Calculated properties

1. Ag2Cu3(10-11) surface (space group R-3m, no. 166), t_film = 7.0 Å: DFT (r2SCAN) mean distance to the nearest neighbour 2.521 Å, distance between the film's outermost nuclei 5.942 Å, shortest distance between two atoms 2.424 Å
2. LaPdCd (space group P-62m), (10-10) surface, 19.8 Å film: DFT (r2SCAN) mean distance to the nearest neighbour 2.921 Å, distance between the film's outermost nuclei 18.47 Å, shortest distance between two atoms 2.801 Å